{"formula": "intermetallic Hf₃TiPd₂", "sg": "P4mm", "case": "-0.8% biaxial strain parallel to (001)", "xc": "GGA-PBEsol", "lowest q = 0 optical phonon frequency ν_opt (minus sign if imaginary) [cm-1]": 66.54}
{"formula": "ScAgSeTe", "sg": "R3̄m", "case": "at 1.5 GPa", "xc": "GGA-PBEsol", "lowest q = 0 optical phonon frequency ν_opt (minus sign if imaginary) [cm-1]": 58.13}
{"formula": "zinc telluride", "sg": "P6₃mc", "case": "at 1 GPa", "xc": "GGA-PBEsol", "lowest q = 0 optical phonon frequency ν_opt (minus sign if imaginary) [cm-1]": 25.67}
{"formula": "magnesium lead iodide (Mg₂PbI₆)", "sg": "C2/m", "xc": "optPBE-vdW", "lowest q = 0 optical phonon frequency ν_opt (minus sign if imaginary) [cm-1]": 25.15}
{"formula": "mercury thallium lead chloride (HgTl₂PbCl₄)", "sg": "C2/m", "case": "-3% biaxial strain parallel to (100)", "xc": "GGA-PBEsol", "lowest q = 0 optical phonon frequency ν_opt (minus sign if imaginary) [cm-1]": 20.24, "direction-averaged optical dielectric constant": 5.500, "n_avg (long-wavelength limit, mean over directions)": 2.345}
{"formula": "CdZn₄Se₄Te", "sg": "Imm2", "case": "at 1 GPa", "xc": "MACE-MPA-0+D3(BJ) (machine-learned potential)", "lowest q = 0 optical phonon frequency ν_opt (minus sign if imaginary) [cm-1]": 21.14}
{"formula": "BeNa2I3Br", "sg": "Cm", "xc": "r²SCAN", "lowest q = 0 optical phonon frequency ν_opt (minus sign if imaginary) [cm-1]": 31.72, "direction-averaged optical dielectric constant": 3.004, "n_avg (long-wavelength limit, mean over directions)": 1.733}
{"formula": "Au₂ZnSiS₄", "sg": "Pmn2₁", "case": "under biaxial strain of -3.6% in the (001) plane, other dimensions fixed", "xc": "GGA-PBEsol", "lowest q = 0 optical phonon frequency ν_opt (minus sign if imaginary) [cm-1]": -31.58}
{"formula": "CaPd₂AsP₃", "sg": "Imm2", "xc": "GGA-PBEsol", "lowest q = 0 optical phonon frequency ν_opt (minus sign if imaginary) [cm-1]": 48.29}
{"formula": "Ca2MgNBi", "sg": "P4/mmm", "xc": "LDA", "lowest q = 0 optical phonon frequency ν_opt (minus sign if imaginary) [cm-1]": 86.09}
{"formula": "Mg3SnS4", "sg": "P4/mmm", "case": "+5.4% shear strain between [100] and [001]", "xc": "GGA-PBEsol", "lowest q = 0 optical phonon frequency ν_opt (minus sign if imaginary) [cm-1]": 60.62}
{"formula": "yttrium iridium aluminum silicide (YIrAl₄Si₂)", "sg": "P4/mmm", "xc": "HSE06", "lowest q = 0 optical phonon frequency ν_opt (minus sign if imaginary) [cm-1]": 30.58}
{"formula": "intermetallic Mg₂ScPd₂", "sg": "C2/m", "xc": "GGA-PBEsol", "lowest q = 0 optical phonon frequency ν_opt (minus sign if imaginary) [cm-1]": 84.61}
{"formula": "intermetallic WMo₃", "sg": "Immm", "case": "same cell size and shape as TiMo₃", "xc": "PET-MAD-S 1.6 (machine-learned potential)", "lowest q = 0 optical phonon frequency ν_opt (minus sign if imaginary) [cm-1]": 109.2}
{"formula": "Rb₂CdF₂Br₂", "sg": "I4/mmm", "case": "same cell size and shape as Rb₂CdF₂Cl₂", "xc": "r²SCAN+D3(BJ)", "lowest q = 0 optical phonon frequency ν_opt (minus sign if imaginary) [cm-1]": 51.27, "direction-averaged optical dielectric constant": 2.873, "n_avg (long-wavelength limit, mean over directions)": 1.695, "Δn (ne − no)": 0.090}
{"formula": "orthorhombic nickel diselenide", "xc": "LDA", "lowest q = 0 optical phonon frequency ν_opt (minus sign if imaginary) [cm-1]": 82.08}